Calculated properties

Formula & System & Method & Remark & Result \\
\hline
Si$_{28}$B$_{24}$N$_{54}$C$_{8}$H$_{10}$ model of amorphous SiBCN with 8 at.% hydrogen & one He atom, static, min.-energy site, 1 cell, d(center–nearest atom) = 2.6 Å in pristine glass, min. contact d(He···H) = 2.60 Å & r2SCAN+rVV10 & the glass is a bond-switching model & highest harmonic frequency of the guest (host atoms fixed) 160 cm^-1; rigid-host harmonic frequency ω of guest mode 2 (in descending order of frequency) 90 cm^-1; 3rd highest harmonic eigenfrequency of the guest with the glass immobilised 70 cm^-1 \\
a-SiO$_{2}$ & one CH4 molecule, transition state at a single cell's bottleneck: centre to nearest atom of the empty glass 2.59 Å, ring composition 9 Si and 9 O, shortest guest–glass separation H···O 2.31 Å & r2SCAN+rVV10 & a learned potential made the glass & ω$_{harm}$ of the guest (7th highest mode, fixed host) 1330 cm^-1; ω$_{harm}$ of the guest (8th highest mode, fixed host) 1330 cm^-1; ω$_{harm}$ of the guest (9th highest mode, fixed host) 1330 cm^-1; ω$_{harm}$ of the guest (10th highest mode, fixed host) 350 cm^-1; ω$_{harm}$ of the guest (11th highest mode, fixed host) 330 cm^-1; ω$_{harm}$ of the guest (12th highest mode, fixed host) 300 cm^-1 \\
Si$_{40}$O$_{40}$N$_{18}$C$_{10}$H$_{14}$ model of amorphous SiOCN with 11 at.% hydrogen & one Kr atom, static, min.-energy site, 1 cell, d(center–nearest atom) = 2.8 Å in pristine glass, min. contact d(Kr···H) = 2.80 Å & r2SCAN+rVV10 & the glass is a bond-switching model & highest harmonic frequency of the guest (host atoms fixed) 60 cm^-1; rigid-host harmonic frequency ω of guest mode 2 (in descending order of frequency) 40 cm^-1; 3rd highest harmonic eigenfrequency of the guest with the glass immobilised 20 cm^-1 \\
a-TiO$_{2}$ & one H2 molecule, static, min.-energy site, 1 cell, d(center–nearest atom) = 2.57 Å in pristine glass, min. contact d(H···O) = 2.33 Å & r2SCAN+rVV10 & a learned potential made the glass & highest harmonic frequency of the guest (host atoms fixed) 4380 cm^-1; rigid-host harmonic frequency ω of guest mode 2 (in descending order of frequency) 470 cm^-1; 3rd highest harmonic eigenfrequency of the guest with the glass immobilised 410 cm^-1; ω$_{harm}$ of the guest (4th highest mode, fixed host) 350 cm^-1; ω$_{harm}$ of the guest (5th highest mode, fixed host) 260 cm^-1; ω$_{harm}$ of the guest (6th highest mode, fixed host) 140 cm^-1 \\
a-Si:H with 10 at.% H (H$_{12}$Si$_{108}$ model) & one H2O molecule, guest at the transition state in a single cell's bottleneck, centred 0.65 Å from the closest atom of the undisturbed network, shortest nonbonded contact H···H = 1.57 Å & r2SCAN+rVV10 & a learned potential made the glass; for the intact gas, which may also react with the glass; what the saddle joins is unconfirmed & ω$_{harm}$ of the guest (7th highest mode, fixed host) 350 cm^-1; ω$_{harm}$ of the guest (8th highest mode, fixed host) 260 cm^-1 \\
hydrogenated amorphous silicon carbide (SiC:H) with 42% H (modelled as Si40C44H60) & one CO2 molecule, at one cell's lowest site, centred 2.15 Å from the nearest atom of the undisturbed glass, closest contact O to H 2.11 Å, at rest & r2SCAN+rVV10 & the glass is a bond-switching model; for the intact gas, which may also react with the glass & highest harmonic frequency of the guest (host atoms fixed) 2400 cm^-1; rigid-host harmonic frequency ω of guest mode 2 (in descending order of frequency) 1350 cm^-1; 3rd highest harmonic eigenfrequency of the guest with the glass immobilised 620 cm^-1; ω$_{harm}$ of the guest (4th highest mode, fixed host) 560 cm^-1; ω$_{harm}$ of the guest (5th highest mode, fixed host) 180 cm^-1; ω$_{harm}$ of the guest (6th highest mode, fixed host) 170 cm^-1 \\
amorphous SiO$_{2}$ (OH/Si = 1/6, modeled as Si$_{36}$O$_{75}$H$_{6}$) & one triplet O2 molecule, at one cell's bottleneck, in a ring of 11 Si and 11 O atoms, centred 1.69 Å from the nearest atom of the undisturbed glass, closest contact O to O 2.45 Å, at the transition state & r2SCAN+rVV10 & the glass is a bond-switching model; the search can miss sites where the gas takes an electron or reacts & highest harmonic frequency of the guest (host atoms fixed) 1620 cm^-1; rigid-host harmonic frequency ω of guest mode 2 (in descending order of frequency) 290 cm^-1; 3rd highest harmonic eigenfrequency of the guest with the glass immobilised 270 cm^-1; ω$_{harm}$ of the guest (4th highest mode, fixed host) 160 cm^-1; ω$_{harm}$ of the guest (5th highest mode, fixed host) 130 cm^-1 \\
amorphous HfSiO4 & one triplet O2 molecule, at one cell's lowest site, centred 3.04 Å from the nearest atom of the undisturbed glass, closest contact O to O 2.94 Å, at rest & r2SCAN+rVV10 & a learned potential made the glass; the search can miss sites where the gas takes an electron or reacts & highest harmonic frequency of the guest (host atoms fixed) 1630 cm^-1; rigid-host harmonic frequency ω of guest mode 2 (in descending order of frequency) 110 cm^-1; 3rd highest harmonic eigenfrequency of the guest with the glass immobilised 90 cm^-1; ω$_{harm}$ of the guest (4th highest mode, fixed host) 50 cm^-1; ω$_{harm}$ of the guest (5th highest mode, fixed host) 50 cm^-1; ω$_{harm}$ of the guest (6th highest mode, fixed host) 30 cm^-1 \\